Formula; Symmetry; Case; Method; Remark; Result
NbMoS4; Cm; -; optB88-vdW; -; electronic density of states near the Fermi level (within about 0.4 eV) 0.531 states/eV per atom
MnP-type AsMo; -; -; PW91; doubtful: it includes the strain energy of another functional's geometry; heat of formation -0.22 eV per atom
orthorhombic S2Ti; Pca21; (110) surface, 12.7 Å film; PBEsol; doubtful: it includes the strain energy of another functional's geometry; surface energy per unit area 0.44 J/m²
trigonal CdHg2Te3; P3m1; (11-20) surface, 4.6 Å film; r2SCAN; -; conduction band minimum below the vacuum level 3.57 eV